Computed values

HSE06 gives Pb2ScBiO6 (R-3) (-0.75% uniaxial strain along [0001]) a calculated energy band gap of 2.85 eV. PET-OMAD-S (machine-learned potential) gives SnGe12Si (R3m) a lowest optical phonon frequency at Γ (imaginary shown as negative) of 30.21 cm-1.